Calculated properties

Within r2SCAN on r2SCAN+rVV10 geometries, a surface Zn atom (bonded to 3 O, and to N of the adsorbate; 1.1 Å below the adsorbate-free surface's top heavy atom; one of 2 alike) beside intact adsorbed Hf(NMe2)4 on hydroxyl-covered wurtzite-type ZnO(0001) bearing 5.6 bridge-bonded OH groups per square nanometer (adsorbed at a surface density of 0.92 × 10¹⁴ per cm²) (remark: the slab has an unscreened polarization field; a bond of the surface opens) is found to have a ground-state QTAIM charge of Zn of 1.25 e, a Bader charge of Zn with the core hole (hole charge included) of 1.81 e and a range of initial-state Zn 2p3/2 core-level shifts among like atoms (max − min) of 0.09 eV.

Within r²SCAN, the vacancy–hydrogen complex (V(Se)–H(i)) in ZnSe (charge +1, atom: Zn with 3 Se at 2.37 Å, 3.0 Å from the defect) is found to have a Zn Bader charge q (ground state) of 0.77 e and a defect-induced change in the Bader charge on zinc of -0.03 e.